Computed values

According to r²SCAN, GaIn4P2As3 (space group Imm2) has a harmonic average of the effective mass of holes over crystal directions of 0.092 mₑ. At the GGA-PBEsol level, ordered CdS₀.₅Se₀.₂₅Te₀.₂₅ (space group I4̄) (remark: doubtful) shows a static dielectric constant of 11.2. At the GGA-PBEsol level, Ag₂BeSiTe₄ (space group I4̄2m) shows a formation energy from the elements of -0.06 eV/atom. At the PET-MAD-S 1.6+D3(BJ) (machine-learned potential) level, Cd2Hg3STe4 (space group R3m) shows a bulk modulus B0 of 44 GPa.